Au4Cu [C2/m] was studied in OFR2, where its density of states within about 0.4 eV of the Fermi level equals 0.290 states/eV per atom.